Formula & Symmetry & System & Method & Remark & Result \\
\hline
Cs2MnHgF6 & No. 225 & - & PBEsol & - & largest spin moment on one atom 2.454 μB \\
InGa2Al2As5 & No. 160 & silicon atom occupying a gallium lattice site (Si_Ga) (site 1 of 2), 16.7% Si & LDA & - & computed gap between filled and empty levels 0.000 eV \\
BiInSb2Te6 & Cm & sheet, 2 layers & PBE+D3(BJ) & - & mean distance to the nearest neighbour 2.997 Å; height between the outermost atoms 17.44 Å; mean spacing of the layers 10.02 Å \\
RhPt & P4/mmm & (110) surface, 9.6 Å film & PET-OMAD-S (machine-learned potential) & - & surface energy 2.39 J/m2 \\
Pb5Zr3Ti2O15 & Cm & - & r2SCANh & - & computed widest gap near the Fermi level 3.808 eV; computed gap between filled and empty levels 3.808 eV \\
Mo4SSeTe6 & No. 6 & bismuth atom occupying a molybdenum lattice site (Bi_Mo) (site 1 of 4), 1 in 8 & PBE & - & computed gap between filled and empty levels 0.000 eV \\
GeIn2Te4 & R-3m & sheet, 2 layers & r2SCAN & - & work function 5.30 eV \\
BAs & No. 194 & sheet, 4 layers & r2SCAN & - & electron affinity 4.95 eV \\
HfTaNbC3 & Imm2 & (010) surface, 6.7 Å film & PBEsol & - & surface energy 1.76 J/m2 \\
(11-20) SnSiGe2 surface & No. 156 & 6.2 Å film, hydrogen-capped & PBE & - & electron affinity 3.26 eV \\
In2TeSe & - & phosphorus atom occupying a tellurium lattice site (P_Te) in a sheet, 25% P & PBE+D4 & - & computed widest gap near the Fermi level 0.788 eV; computed gap between filled and empty levels 0.088 eV \\
(001) monoclinic ZnWO4 surface & - & 9.9 Å film & PBEsol & - & ionization potential 7.81 eV \\
Al6C3N2 & R-3m & neutral N vacancy, 33-atom cell, from the pure elements & SevenNet-l3i5 (machine-learned potential) & - & formation energy 4.11 eV \\
Hg2SiO4 & Fddd & sheet, 1 layer & LDA & - & computed band gap 2.80 eV \\
cubic K2SiF6 & Fm-3m & (110) surface, 8.6 Å film & r2SCAN & - & electron affinity 0.88 eV \\
K2TaNbO6 & No. 6 & neutral oxygen vacancy (V_O) (site 3 of 5), 30-atom cell & PBE & doubtful & net spin moment of the cell 0.417 μB; largest spin moment on one atom 0.152 μB \\
mullite-type Bi2Al4O9 & - & neutral oxygen vacancy (V_O) (site 2 of 4), 30-atom cell & HSE06 & - & computed widest gap near the Fermi level 2.041 eV; computed gap between filled and empty levels 1.764 eV \\
BaSr4Ta2Nb2O15 & No. 156 & - & r2SCAN & doubtful: the cell and its end members may not have kept one structure & energy of mixing from Ba5Ta2Nb2O15 and Sr5Ta2Nb2O15 in the P-3m1 structure -1.774 meV/atom \\
(110) MnCoPtNi surface & No. 25 & 8.5 Å film & PBE & - & computed band gap 0.00 eV \\
Zn3Hg3S4Se2 & No. 1 & - & PBE & - & energy of mixing from Hg3S2Se and Zn3S2Se in the Cm structure 19.27 meV/atom \\
Fe3NiAu4 & No. 10 & - & EAM (force field) & - & bulk modulus 150 GPa \\
(110) double perovskite Ba2CaMoO6 surface & - & 9.0 Å film & PBE & - & electron affinity 3.22 eV \\
Nb6BiSb & No. 200 & indium atom occupying an antimony lattice site (In_Sb), 1 in 4 & r2SCAN & - & density of states within about 0.4 eV of the Fermi level 0.826 states/eV per atom \\
Cd4Hg2SeS5 & No. 156 & - & Stillinger-Weber (force field) & - & elastic Debye temperature 266.8 K \\